Simulation summary

DFT-PBE gives a sheet of MgMnZn2Cl8 a magnetic moment of 0.42 Bohr magnetons per atom.

DFT-PBEsol gives orthorhombic TiNiTaCo$_6$Al$_3$ in Pmm2 a magnetic moment of 0.28 Bohr magnetons per atom.

DFT-PBE predicts that the (10$\bar{1}$0) facet of trigonal MnZnTe$_2$ (manganese zinc telluride) in P$\bar{3}$m1 (t$_{film}$ = 14.2 Å) has a magnetic moment of 1.21 Bohr magnetons per atom.

DFT-PBEsol predicts that the (010) facet of orthorhombic Fe$_3$PtPdNi intermetallic in Amm2 (t$_{film}$ = 3.7 Å) has a magnetic moment of 1.78 Bohr magnetons per atom.

DFT-PBE gives a (110)-oriented L21 Co$_2$MnGa surface (t$_{film}$ = 8.1 Å) a magnetic moment of 1.22 Bohr magnetons per atom.

rVV10 predicts that a (001)-cut slab of Co (≈10 Å thick, Co → Pt substitution at the outermost Co sites) (remark: doubtful) has a magnetic moment of 1.17 Bohr magnetons per atom.

DFT-r2SCAN gives the (11$\bar{2}$0) facet of trigonal CoAgAl intermetallic in P3m1 (t$_{film}$ = 4.2 Å) a magnetic moment of 0.65 Bohr magnetons per atom.

DFT-PBE predicts that the (11-20) surface of NiFe in R-3m (6.2 Å film) has a magnetic moment of 1.73 Bohr magnetons per atom.

DFT (LDA) gives orthorhombic Fe$_3$NiB$_2$ (iron nickel boride) in Fmm2 a magnetic moment of 1.05 Bohr magnetons per atom.

DFT-PBEsol gives a (100)-cut slab of MoPt intermetallic (film thickness ca. 9 Å, {0001} surface in the underlying hexagonal setting, Fe substitution at the outermost Mo positions) a magnetic moment of 0.74 Bohr magnetons per atom.

DFT-PBEsol predicts that the (100) surface of Mn2Al5 in P4/mbm (8.8 Å film) has a magnetic moment of 0.67 Bohr magnetons per atom.

r²SCAN+rVV10 predicts that a 2D form of monoclinic CdMnCl$_4$ (cadmium manganese chloride) in P2/m (1L) has a magnetic moment of 0.83 Bohr magnetons per atom.

DFT-PBE gives a (0001)-cut slab of Re$_3$Ni intermetallic (≈9 Å thick, Ni → Co substitution at the outermost Ni sites) a magnetic moment of 0.07 Bohr magnetons per atom.

DFT-PBEsol predicts that cubic MnZn intermetallic in Pm$\bar{3}$m has a magnetic moment of 1.40 Bohr magnetons per atom.

DFT-PBEsol gives a (110)-oriented Heusler VMn$_2$Al surface in Fm$\bar{3}$m (t$_{film}$ = 4.1 Å) (remark: doubtful) a magnetic moment of 0.72 Bohr magnetons per atom.

DFT-HSE06 predicts that H2CoO2 in P-3m1 has a magnetic moment of 0.60 Bohr magnetons per atom.